Computed values

F on N's site with added H near the interface of SiO2 on the polar faces of GaN, at a depth of 3.2 Å in GaN, measured from interface 1 between its Ga face (0001) and SiO2
functional: HISS
remark: one site in one model; a metastable level in HSE06; an unsure charge correction; its depth differs with its charge; the same calculation in HSE06 missed its lab check
ε(+3/+2) − E_VBM, GaN: 3.57 eV

Ga vacancy near the GaN(0001)/HfO2 interface, GaN (0001) Ga-face against HfO2, interface 1, 3.5 Å into GaN, site bonded to 4 N
functional: r²SCAN
remark: one site in one model; a metastable level in HSE06; a lower electronic state wasn't relaxed; includes a wider rearrangement of the stack; a broken-symmetry spin state; the same calculation in HSE06 missed its lab check
ε(+1/0) − E_VBM, GaN: 0.94 eV

N vacancy near the interface of a Si3N4 layer on the polar faces of GaN, 1.2 Å inside the a-Si3N4 layer, measured from interface 1 with the Ga-face (0001) of GaN
functional: HSE
remark: one site in one model; a metastable level; this method missed its lab check
ε(+3/+2) − E_VBM, GaN: 1.16 eV

interfacial N dangling bond backed by three Ga, with F added, in Al2O3/GaN(0001), at a depth of 1.3 Å in GaN, measured from interface 2 between its N face (000-1) and Al2O3
functional: r²SCAN
remark: one site in one model; a lower structure may be missing; the passivant doesn't stay bonded at the defect; the defect moves or rebonds away from this site; the same calculation in HSE06 missed its lab check
ε(0/-1) − E_VBM, GaN: 0.53 eV